Simulation summary

formula & space group & system & theory & remark & result \\
\hline
magnesium oxide (MgO) & - & N-for-O substitution (N$_{O}$), lowest-energy configuration for each charge state & hybrid DFT (HSE06) & the supercell may bias an open shell's anisotropy; not checked against measurements & change in defect formation energy at -1.5% volumetric strain under hydrostatic deformation, charge state 0 49 meV; change in defect formation energy at +1.5% volumetric strain under hydrostatic deformation, charge state 0 -48 meV; change in defect formation energy at -2% biaxial strain in the (001) plane, most favorable orientation, charge state 0 96 meV; change in defect formation energy at +2% biaxial strain in the (001) plane, most favorable orientation, charge state 0 -82 meV; ΔE$_{form}$ (-1% strain, uniaxial stress ∥ [110], q = 0, most stable orientation) -5 meV; ΔE$_{form}$ (+1% strain, uniaxial stress ∥ [110], q = 0, most stable orientation) -47 meV \\
cubic diamond (carbon) & - & pair made of a substitutional B dopant and a substitutional Al dopant (B$_{C}$–Al$_{C}$), lowest-energy configuration for each charge state & hybrid DFT (HSE06) & - & change in defect formation energy at -1.5% volumetric strain under hydrostatic deformation, charge state 0 471 meV; change in defect formation energy at +1.5% volumetric strain under hydrostatic deformation, charge state 0 -466 meV; change in defect formation energy at -2% biaxial strain in the (001) plane, most favorable orientation, charge state 0 1048 meV; change in defect formation energy at +2% biaxial strain in the (001) plane, most favorable orientation, charge state 0 -1140 meV; ΔE$_{form}$ (-1% strain, uniaxial stress ∥ [110], q = 0, most stable orientation) 193 meV; ΔE$_{form}$ (+1% strain, uniaxial stress ∥ [110], q = 0, most stable orientation) -335 meV \\
diamond cubic Si & Fd-3m & Al on Si's site next to Al on Si's site, in its lowest form at each charge & hybrid DFT (HSE06) & - & change in defect formation energy at -1.5% volumetric strain under hydrostatic deformation, charge state 0 113 meV; change in defect formation energy at +1.5% volumetric strain under hydrostatic deformation, charge state 0 -114 meV; change in defect formation energy at -2% biaxial strain in the (001) plane, most favorable orientation, charge state 0 112 meV; change in defect formation energy at +2% biaxial strain in the (001) plane, most favorable orientation, charge state 0 -239 meV; ΔE$_{form}$ (-1% strain, uniaxial stress ∥ [110], q = 0, most stable orientation) -17 meV; ΔE$_{form}$ (+1% strain, uniaxial stress ∥ [110], q = 0, most stable orientation) -89 meV \\
B2 RuAl & Pm-3m & Mn on Al's site & DFT (PBEsol) & not checked against measurements & hydrostatic strain-induced shift in formation energy at ΔV/V = -1.5% -25 meV; hydrostatic strain-induced shift in formation energy at ΔV/V = +1.5% 25 meV; strain-induced change in formation energy, (001) biaxial strain of -2% -37 meV; strain-induced change in formation energy, (001) biaxial strain of +2% 37 meV; ΔE^f (σ ∥ [100], ε = -1%) -6 meV; ΔE^f (σ ∥ [100], ε = +1%) 6 meV \\
monoclinic ZrO2 & P21/c & F on O's site next to N on O's site, in its lowest form at each charge & hybrid DFT (HSE06) & the pair may not be bound; the supercell may bias an open shell's anisotropy; not checked against measurements & E$_f$(strained) − E$_f$(unstrained) for q = +3 at E$_F$ = E$_{VBM}$, hydrostatic ΔV/V$_0$ = -1.5% 80 meV; E$_f$(strained) − E$_f$(unstrained) for q = +3 at E$_F$ = E$_{VBM}$, hydrostatic ΔV/V$_0$ = +1.5% -109 meV; strain-induced shift in formation energy under -2% in-plane biaxial strain on (001), q = +3, E$_F$ = E$_{VBM}$ -156 meV; strain-induced shift in formation energy under +2% in-plane biaxial strain on (001), q = +3, E$_F$ = E$_{VBM}$ -95 meV; strain-induced shift in formation energy for charge state q = +3 with E$_F$ at the valence band maximum, uniaxial stress along [100], ε = -1% -33 meV; strain-induced shift in formation energy for charge state q = +3 with E$_F$ at the valence band maximum, uniaxial stress along [100], ε = +1% 26 meV \\
HZO (HfZrO$_4$) & No. 7 & pair made of a N-for-O substitution and a F-for-O substitution (N$_{O}$–F$_{O}$), alloy with ordered site occupancies, energetically preferred defect structure taken separately for each charge & hybrid DFT (HSE06) & not checked against measurements & E$_f$(strained) − E$_f$(unstrained) for q = +2 at E$_F$ = E$_{VBM}$, hydrostatic ΔV/V$_0$ = -1.5% 114 meV; E$_f$(strained) − E$_f$(unstrained) for q = +2 at E$_F$ = E$_{VBM}$, hydrostatic ΔV/V$_0$ = +1.5% -124 meV; strain-induced shift in formation energy under -2% in-plane biaxial strain on (001), q = +2, E$_F$ = E$_{VBM}$ 151 meV; strain-induced shift in formation energy under +2% in-plane biaxial strain on (001), q = +2, E$_F$ = E$_{VBM}$ -184 meV; strain-induced shift in formation energy for charge state q = +2 with E$_F$ at the valence band maximum, uniaxial stress along [100], ε = -1% 11 meV; strain-induced shift in formation energy for charge state q = +2 with E$_F$ at the valence band maximum, uniaxial stress along [100], ε = +1% -14 meV \\
hexagonal lanthanum oxide & No. 164 & pair made of a missing O atom and a Ge-for-La substitution (V$_{O}$–Ge$_{La}$), lowest-energy configuration for each charge state & hybrid DFT (HSE06) & not checked against measurements & E$_f$(strained) − E$_f$(unstrained) for q = +3 at E$_F$ = E$_{VBM}$, hydrostatic ΔV/V$_0$ = -1.5% 36 meV; E$_f$(strained) − E$_f$(unstrained) for q = +3 at E$_F$ = E$_{VBM}$, hydrostatic ΔV/V$_0$ = +1.5% -56 meV; strain-induced shift in formation energy under -2% in-plane biaxial strain on (001), q = +3, E$_F$ = E$_{VBM}$ -323 meV; strain-induced shift in formation energy under +2% in-plane biaxial strain on (001), q = +3, E$_F$ = E$_{VBM}$ 434 meV; formation energy at -1% strain under [100] uniaxial stress relative to the unstrained crystal, charge state +3, energetically most favourable orientation, Fermi level at the valence band maximum 25 meV; formation energy at +1% strain under [100] uniaxial stress relative to the unstrained crystal, charge state +3, energetically most favourable orientation, Fermi level at the valence band maximum -4 meV \\
gallium arsenide (GaAs) & - & pair made of H at an interstitial site and a B-for-Ga substitution (H$_{i}$–B$_{Ga}$), lowest-energy configuration for each charge state & hybrid DFT (HSE06) & - & E$_f$(strained) − E$_f$(unstrained) for q = -1 at E$_F$ = E$_{VBM}$, hydrostatic ΔV/V$_0$ = -1.5% -93 meV; E$_f$(strained) − E$_f$(unstrained) for q = -1 at E$_F$ = E$_{VBM}$, hydrostatic ΔV/V$_0$ = +1.5% 85 meV; formation energy relative to the unstrained crystal at -2% biaxial strain in the (001) plane, most stable orientation, defect charge -1, Fermi energy at the valence band edge -231 meV; formation energy relative to the unstrained crystal at +2% biaxial strain in the (001) plane, most stable orientation, defect charge -1, Fermi energy at the valence band edge -15 meV; formation energy at -1% strain under [110] uniaxial stress relative to the unstrained crystal, charge state -1, energetically most favourable orientation, Fermi level at the valence band maximum -127 meV; formation energy at +1% strain under [110] uniaxial stress relative to the unstrained crystal, charge state -1, energetically most favourable orientation, Fermi level at the valence band maximum -36 meV \\
wurtzite AlN & P63mc & Li on Al's site next to O on N's site, in its lowest form at each charge & hybrid DFT (HSE06) & not checked against measurements & E$_f$(strained) − E$_f$(unstrained) for q = -1 at E$_F$ = E$_{VBM}$, hydrostatic ΔV/V$_0$ = -1.5% 24 meV; E$_f$(strained) − E$_f$(unstrained) for q = -1 at E$_F$ = E$_{VBM}$, hydrostatic ΔV/V$_0$ = +1.5% -33 meV; strain-induced shift in formation energy under -2% in-plane biaxial strain on (001), q = -1, E$_F$ = E$_{VBM}$ 248 meV; strain-induced shift in formation energy under +2% in-plane biaxial strain on (001), q = -1, E$_F$ = E$_{VBM}$ -338 meV; formation energy at -1% strain under [100] uniaxial stress relative to the unstrained crystal, charge state -1, energetically most favourable orientation, Fermi level at the valence band maximum 43 meV; formation energy at +1% strain under [100] uniaxial stress relative to the unstrained crystal, charge state -1, energetically most favourable orientation, Fermi level at the valence band maximum -64 meV \\
4H-silicon carbide & - & S-for-Si substitution (S$_{Si}$), lowest-energy configuration for each charge state & hybrid DFT (HSE06) & not checked against measurements & E$_f$(strained) − E$_f$(unstrained) for q = +2 at E$_F$ = E$_{VBM}$, hydrostatic ΔV/V$_0$ = -1.5% -76 meV; E$_f$(strained) − E$_f$(unstrained) for q = +2 at E$_F$ = E$_{VBM}$, hydrostatic ΔV/V$_0$ = +1.5% 72 meV; strain-induced shift in formation energy under -2% in-plane biaxial strain on (001), q = +2, E$_F$ = E$_{VBM}$ -19 meV; strain-induced shift in formation energy under +2% in-plane biaxial strain on (001), q = +2, E$_F$ = E$_{VBM}$ 334 meV; formation energy at -1% strain under [100] uniaxial stress relative to the unstrained crystal, charge state +2, energetically most favourable orientation, Fermi level at the valence band maximum 101 meV; formation energy at +1% strain under [100] uniaxial stress relative to the unstrained crystal, charge state +2, energetically most favourable orientation, Fermi level at the valence band maximum 104 meV \\
monoclinic HfO2 & P21/c & interstitial O, in its lowest form at each charge & hybrid DFT (HSE06) & not checked against measurements & change in defect formation energy at -1.5% volumetric strain under hydrostatic deformation, charge state 0 62 meV; change in defect formation energy at +1.5% volumetric strain under hydrostatic deformation, charge state 0 -62 meV; change in defect formation energy at -2% biaxial strain in the (001) plane for charge state 0 81 meV; change in defect formation energy at +2% biaxial strain in the (001) plane for charge state 0 -93 meV; ΔE$_f$ (q = 0) at -1% strain under uniaxial stress along [100] -2 meV; ΔE$_f$ (q = 0) at +1% strain under uniaxial stress along [100] -3 meV \\
face-centered cubic cobalt & - & substitutional Fe dopant (Fe$_{Co}$) & RPBE & this method missed its lab check & hydrostatic strain-induced shift in formation energy at ΔV/V = -1.5% 19 meV; hydrostatic strain-induced shift in formation energy at ΔV/V = +1.5% -19 meV; strain-induced change in formation energy, (111) biaxial strain of -2% 37 meV; strain-induced change in formation energy, (111) biaxial strain of +2% -37 meV; ΔE^f (σ ∥ [100], ε = -1%) 3 meV; ΔE^f (σ ∥ [100], ε = +1%) -4 meV \\
zinc blende SiGe & - & Cu at an interstitial site (Cu$_{i}$), alloy with ordered site occupancies, energetically preferred defect structure taken separately for each charge & hybrid DFT (HSE06) & not checked against measurements & E$_f$(strained) − E$_f$(unstrained) for q = +1 at E$_F$ = E$_{VBM}$, hydrostatic ΔV/V$_0$ = -1.5% 64 meV; E$_f$(strained) − E$_f$(unstrained) for q = +1 at E$_F$ = E$_{VBM}$, hydrostatic ΔV/V$_0$ = +1.5% -60 meV; strain-induced shift in formation energy under -2% in-plane biaxial strain on (001), q = +1, E$_F$ = E$_{VBM}$ 206 meV; strain-induced shift in formation energy under +2% in-plane biaxial strain on (001), q = +1, E$_F$ = E$_{VBM}$ 66 meV; strain-induced shift in formation energy for charge state q = +1 with E$_F$ at the valence band maximum, uniaxial stress along [110], ε = -1% 96 meV; strain-induced shift in formation energy for charge state q = +1 with E$_F$ at the valence band maximum, uniaxial stress along [110], ε = +1% 15 meV \\
gallium nitride (GaN) & - & pair made of interstitial N and an O-for-N substitution (N$_{i}$–O$_{N}$), lowest-energy configuration for each charge state & hybrid DFT (HSE06) & not checked against measurements & change in defect formation energy at -1.5% volumetric strain under hydrostatic deformation, charge state 0 197 meV; change in defect formation energy at +1.5% volumetric strain under hydrostatic deformation, charge state 0 -190 meV; change in defect formation energy at -2% biaxial strain in the (001) plane for charge state 0 149 meV; change in defect formation energy at +2% biaxial strain in the (001) plane for charge state 0 -415 meV; ΔE$_{form}$ (-1% strain, uniaxial stress ∥ [100], q = 0, most stable orientation) -2 meV; ΔE$_{form}$ (+1% strain, uniaxial stress ∥ [100], q = 0, most stable orientation) -67 meV \\
θ-alumina & - & missing Al atom (V$_{Al}$), lowest-energy configuration for each charge state & hybrid DFT (HSE06) & the supercell may bias an open shell's anisotropy; not checked against measurements & E$_f$(strained) − E$_f$(unstrained) for q = -1 at E$_F$ = E$_{VBM}$, hydrostatic ΔV/V$_0$ = -1.5% -55 meV; E$_f$(strained) − E$_f$(unstrained) for q = -1 at E$_F$ = E$_{VBM}$, hydrostatic ΔV/V$_0$ = +1.5% 41 meV; strain-induced shift in formation energy under -2% in-plane biaxial strain on (001), q = -1, E$_F$ = E$_{VBM}$ -341 meV; strain-induced shift in formation energy under +2% in-plane biaxial strain on (001), q = -1, E$_F$ = E$_{VBM}$ 321 meV; strain-induced shift in formation energy for charge state q = -1 with E$_F$ at the valence band maximum, uniaxial stress along [100], ε = -1% -6 meV; strain-induced shift in formation energy for charge state q = -1 with E$_F$ at the valence band maximum, uniaxial stress along [100], ε = +1% 10 meV \\
bixbyite indium oxide & No. 206 & pair made of a F-for-O substitution and a C-for-O substitution (F$_{O}$–C$_{O}$), lowest-energy configuration for each charge state & hybrid DFT (HSE06) & not checked against measurements & E$_f$(strained) − E$_f$(unstrained) for q = +1 at E$_F$ = E$_{VBM}$, hydrostatic ΔV/V$_0$ = -1.5% 118 meV; E$_f$(strained) − E$_f$(unstrained) for q = +1 at E$_F$ = E$_{VBM}$, hydrostatic ΔV/V$_0$ = +1.5% -122 meV; formation energy relative to the unstrained crystal at -2% biaxial strain in the (001) plane, most stable orientation, defect charge +1, Fermi energy at the valence band edge -164 meV; formation energy relative to the unstrained crystal at +2% biaxial strain in the (001) plane, most stable orientation, defect charge +1, Fermi energy at the valence band edge -358 meV; formation energy at -1% strain under [110] uniaxial stress relative to the unstrained crystal, charge state +1, energetically most favourable orientation, Fermi level at the valence band maximum -58 meV; formation energy at +1% strain under [110] uniaxial stress relative to the unstrained crystal, charge state +1, energetically most favourable orientation, Fermi level at the valence band maximum -126 meV \\
beta-Si3N4 & P63/m & Si on N's site next to interstitial H, in its lowest form at each charge & hybrid DFT (HSE06) & not checked against measurements & change in defect formation energy at -1.5% volumetric strain under hydrostatic deformation, charge state 0 366 meV; change in defect formation energy at +1.5% volumetric strain under hydrostatic deformation, charge state 0 -365 meV; change in defect formation energy at -2% biaxial strain in the (001) plane for charge state 0 676 meV; change in defect formation energy at +2% biaxial strain in the (001) plane for charge state 0 -684 meV; ΔE$_{form}$ (-1% strain, uniaxial stress ∥ [100], q = 0, most stable orientation) -36 meV; ΔE$_{form}$ (+1% strain, uniaxial stress ∥ [100], q = 0, most stable orientation) -210 meV \\
monoclinic gallium oxide & - & Re-for-Ga substitution (Re$_{Ga}$), lowest-energy configuration for each charge state & hybrid DFT (HSE06) & the supercell may bias an open shell's anisotropy; not checked against measurements & E$_f$(strained) − E$_f$(unstrained) for q = +3 at E$_F$ = E$_{VBM}$, hydrostatic ΔV/V$_0$ = -1.5% 105 meV; E$_f$(strained) − E$_f$(unstrained) for q = +3 at E$_F$ = E$_{VBM}$, hydrostatic ΔV/V$_0$ = +1.5% -110 meV; strain-induced shift in formation energy under -2% in-plane biaxial strain on (001), q = +3, E$_F$ = E$_{VBM}$ 124 meV; strain-induced shift in formation energy under +2% in-plane biaxial strain on (001), q = +3, E$_F$ = E$_{VBM}$ 108 meV; strain-induced shift in formation energy for charge state q = +3 with E$_F$ at the valence band maximum, uniaxial stress along [100], ε = -1% -35 meV; strain-induced shift in formation energy for charge state q = +3 with E$_F$ at the valence band maximum, uniaxial stress along [100], ε = +1% 35 meV \\
niobium (Nb) & - & substitutional Au dopant (Au$_{Nb}$) & DFT (PBEsol) & this method makes the host too soft in shear; this method missed its lab check & hydrostatic strain-induced shift in formation energy at ΔV/V = -1.5% -30 meV; hydrostatic strain-induced shift in formation energy at ΔV/V = +1.5% 29 meV; strain-induced change in formation energy, (110) biaxial strain of -2% -2 meV; strain-induced change in formation energy, (110) biaxial strain of +2% 56 meV; ΔE^f (σ ∥ [100], ε = -1%) -7 meV; ΔE^f (σ ∥ [100], ε = +1%) 5 meV \\
α-quartz silica & No. 154 & pair made of H at an interstitial site and a N-for-O substitution (H$_{i}$–N$_{O}$), lowest-energy configuration for each charge state & hybrid DFT (HSE06) & not checked against measurements & change in defect formation energy at -1.5% volumetric strain under hydrostatic deformation, charge state 0 18 meV; change in defect formation energy at +1.5% volumetric strain under hydrostatic deformation, charge state 0 -18 meV; change in defect formation energy at -2% biaxial strain in the (001) plane for charge state 0 56 meV; change in defect formation energy at +2% biaxial strain in the (001) plane for charge state 0 -57 meV; ΔE$_{form}$ (-1% strain, uniaxial stress ∥ [100], q = 0, most stable orientation) 6 meV; ΔE$_{form}$ (+1% strain, uniaxial stress ∥ [100], q = 0, most stable orientation) -24 meV \\
cubic Sc2O3 & Ia-3 & vacancy of O next to a vacancy of O, in its lowest form at each charge & hybrid DFT (HSE06) & the supercell may bias an open shell's anisotropy; not checked against measurements & E$_f$(strained) − E$_f$(unstrained) for q = -1 at E$_F$ = E$_{VBM}$, hydrostatic ΔV/V$_0$ = -1.5% 19 meV; E$_f$(strained) − E$_f$(unstrained) for q = -1 at E$_F$ = E$_{VBM}$, hydrostatic ΔV/V$_0$ = +1.5% -32 meV; formation energy relative to the unstrained crystal at -2% biaxial strain in the (001) plane, most stable orientation, defect charge -1, Fermi energy at the valence band edge -106 meV; formation energy relative to the unstrained crystal at +2% biaxial strain in the (001) plane, most stable orientation, defect charge -1, Fermi energy at the valence band edge -194 meV; formation energy at -1% strain under [110] uniaxial stress relative to the unstrained crystal, charge state -1, energetically most favourable orientation, Fermi level at the valence band maximum -33 meV; formation energy at +1% strain under [110] uniaxial stress relative to the unstrained crystal, charge state -1, energetically most favourable orientation, Fermi level at the valence band maximum -56 meV \\
titanium nitride (TiN) & - & Zn-for-Ti substitution (Zn$_{Ti}$) & DFT (PBEsol) & not checked against measurements & hydrostatic strain-induced shift in formation energy at ΔV/V = -1.5% 26 meV; hydrostatic strain-induced shift in formation energy at ΔV/V = +1.5% -28 meV; strain-induced change in formation energy, (001) biaxial strain of -2% 34 meV; strain-induced change in formation energy, (001) biaxial strain of +2% -79 meV; ΔE^f (σ ∥ [100], ε = -1%) 9 meV; ΔE^f (σ ∥ [100], ε = +1%) -15 meV \\
zinc oxide (ZnO) & - & pair made of a missing Zn atom and a Cu-for-Zn substitution (V$_{Zn}$–Cu$_{Zn}$), lowest-energy configuration for each charge state & hybrid DFT (HSE06) & not checked against measurements & change in defect formation energy at -1.5% volumetric strain under hydrostatic deformation, charge state 0 22 meV; change in defect formation energy at +1.5% volumetric strain under hydrostatic deformation, charge state 0 -41 meV; change in defect formation energy at -2% biaxial strain in the (001) plane for charge state 0 -25 meV; change in defect formation energy at +2% biaxial strain in the (001) plane for charge state 0 -93 meV; ΔE$_{form}$ (-1% strain, uniaxial stress ∥ [100], q = 0, most stable orientation) -18 meV; ΔE$_{form}$ (+1% strain, uniaxial stress ∥ [100], q = 0, most stable orientation) -21 meV \\
indium phosphide (InP) & - & Li-for-In substitution (Li$_{In}$), lowest-energy configuration for each charge state & hybrid DFT (HSE06) & - & E$_f$(strained) − E$_f$(unstrained) for q = -1 at E$_F$ = E$_{VBM}$, hydrostatic ΔV/V$_0$ = -1.5% -40 meV; E$_f$(strained) − E$_f$(unstrained) for q = -1 at E$_F$ = E$_{VBM}$, hydrostatic ΔV/V$_0$ = +1.5% 26 meV; formation energy relative to the unstrained crystal at +2% biaxial strain in the (001) plane, most stable orientation, defect charge -1, Fermi energy at the valence band edge -120 meV; formation energy at -1% strain under [110] uniaxial stress relative to the unstrained crystal, charge state -1, energetically most favourable orientation, Fermi level at the valence band maximum -83 meV; formation energy at +1% strain under [110] uniaxial stress relative to the unstrained crystal, charge state -1, energetically most favourable orientation, Fermi level at the valence band maximum -38 meV \\